DFT results

We ran r2SCAN on Nb₂GaSb₃ in P4̄m2, No. 115 and found that its maximum ρλ over the transport axes is 68.4 ×10⁻¹⁶ Ω m².